DFT results

compound & symmetry & case & theory & ionization potential (IP) [eV] \\
\hline
ordered Ge$_{0.5}$Si$_{0.5}$O$_{2}$(0 1 0) surface & P2$_{1}$/c & 4.4 Å film & PBE0+D3(BJ) & 10.34 \\
InTe & P63/mmc & sheet, 1 layer & HSE06@PBE & 5.80 \\